Calculated properties

crystal	symmetry	method	remark	formation enthalpy [eV per atom]
GeSn2C2	R3m	MS2	doubtful: it includes the strain energy of another functional's geometry	0.56